Simulation summary

Within DFT-r2SCAN, the (001) facet of orthorhombic LiTiO5P (terminated by half a layer of O over Ti, O, P, O, Li2O2, O, P, O, Ti and 4 O) is found to have an E_surf of 0.7 J m-2.
Within DFT-r2SCAN, the (114) facet of D023 Al3Ti (I4/mmm, no. 139) (terminated by Al3Ti over Al3Ti) is found to have an E_surf of 1.5 J m-2.
The (100) facet of K2S2O8 (P-1, no. 2) (terminated by K over O) was studied in DFT-r2SCAN, where its E_surf equals 0.2 J m-2.
The (100) surface of TaMnRuRh (F-43m) (ending in half a plane of RuRh over TaMn) was studied in DFT-r2SCAN, where its E_surf equals 2.9 J m-2.
Within r²SCAN+U, the (01-12) facet of VNb6Rb2Cl18 (R-3, no. 148) (terminated by Rb over Cl) is found to have an E_surf of 0.2 J m-2.
Within DFT-r2SCAN, the (001) facet of CrRbO3Cl (P21/c, no. 14) (terminated by O over O) is found to have an E_surf of 0.1 J m-2.
The (100) surface of Cr3Pt (Pm-3n) (ending in half a plane of Cr over Cr2Pt) was studied in DFT-r2SCAN, where its E_surf equals 2.1 J m-2.
Within r²SCAN+U, the (010) surface of Y2MnCrO6 (P21/c) (ending in 2 O over Y, pattern: 1 of 2 that end so) is found to have an E_surf of 1.4 J m-2.
The (110) facet of Ga2Sc (Cmmm, no. 65) (terminated by half a layer of Ga over Ga and Sc) was studied in DFT-r2SCAN, where its E_surf equals 1.4 J m-2.
Within DFT-r2SCAN, the (10-10) facet of GaZnGd (P63/mmc, no. 194) (terminated by ZnGa over 2 Gd) is found to have an E_surf of 1.6 J m-2.
Within r²SCAN+rVV10, the (100) surface of CuIn2AsTe2 (I-4m2) (ending in CuIn2AsTe2 over CuIn2AsTe2) is found to have an E_surf of 0.6 J m-2.
The (103) facet of ThCr2Si2-type Rh2BaAs2 (terminated by Rh over As) was studied in DFT-r2SCAN, where its E_surf equals 0.8 J m-2.
Within DFT-r2SCAN, the (211) surface of A15 Zr3Sn (Pm-3n) (ending in Zr over ZrSn) is found to have an E_surf of 1.5 J m-2.
Within DFT-r2SCAN, the (101) facet of FeHfP (Pnma, no. 62) (terminated by HfP over Hf) is found to have an E_surf of 2.2 J m-2.
The (10-11) facet of ordered BaTe0.5Se0.5 (R-3m, no. 166) (terminated by half a layer of Te over Ba) was studied in r²SCAN+rVV10, where its E_surf equals 0.7 J m-2.
Within DFT-r2SCAN, the (010) surface of Rb2UO2Cl4·2H2O (P-1) (ending in Cl over H) is found to have an E_surf of 0.1 J m-2.
The (001) facet of FeHP2O7 (P21/c, no. 14) (terminated by H over Fe) was studied in r²SCAN+U, where its E_surf equals 0.7 J m-2.
Within DFT-r2SCAN, the (001) surface of BaCaCoN2 (C2/m) (ending in Ba over N) (remark: The ionisation energy lies outside the usual range, so it may be wrong) is found to have an E_surf of 0.5 J m-2.
The (01-12) facet of ScBiS2 (R-3m, no. 166) (terminated by S over BiSc) was studied in DFT-r2SCAN, where its E_surf equals 0.4 J m-2.
The (110) surface of pyrite-type PtSb2 (Pa-3) (ending in half a plane of Sb over PtSb) was studied in DFT-r2SCAN, where its E_surf equals 1.1 J m-2.
Within DFT-r2SCAN, the (10-1) facet of K3LaAs2O8 (P21, no. 4) (terminated by O over KO2) is found to have an E_surf of 0.4 J m-2.
The (110) facet of tetragonal GeP (I4mm, no. 107) (terminated by GeP over GeP) was studied in DFT-r2SCAN, where its E_surf equals 0.6 J m-2.
The (10-11) facet of O3-TiNaS2 (terminated by half a layer of Na over S) was studied in DFT-r2SCAN, where its E_surf equals 0.6 J m-2.
Within r²SCAN+rVV10, the (001) facet of In3AgAs2S2 (P-4m2, no. 115) (terminated by half a layer of Ag over S) is found to have an E_surf of 0.4 J m-2.
The (101) surface of Ruddlesden-Popper Sr2TiO4 (I4/mmm) (ending in half a plane of O over Sr) was studied in DFT-r2SCAN, where its E_surf equals 1.2 J m-2.
The (11-2) facet of yavapaiite-type SrGeP2O8 (C2/m, no. 12) (terminated by O over O and 2 O) was studied in DFT-r2SCAN, where its E_surf equals 0.7 J m-2.
The (110) facet of AsTe (Fm-3m, no. 225) (terminated by half a layer of AsTe over AsTe) was studied in r²SCAN+rVV10, where its E_surf equals 0.5 J m-2.
The (111) surface of BaCaGaF7 (P2/c) (ending in 4 F over 3 F) was studied in DFT-r2SCAN, where its E_surf equals 0.5 J m-2.
Within r²SCAN+rVV10, the (10-1) facet of AuBaSbTe3 (P21/m, no. 11) (terminated by Ba over Te) is found to have an E_surf of 0.5 J m-2.
The (111) surface of La2NiMnO6 (P21/c) (ending in 2 O over 2 O and O) was studied in r²SCAN+U, where its E_surf equals 1.4 J m-2.
The (10-11) facet of In3La5Ca (P-62m, no. 189) (terminated by half a layer of LaIn over La and La) was studied in DFT-r2SCAN, where its E_surf equals 0.9 J m-2.
The (31-42) facet of Sr3YB3O9 (R-3, no. 148) (terminated by O over O, O and BO) was studied in DFT-r2SCAN, where its E_surf equals 1.3 J m-2.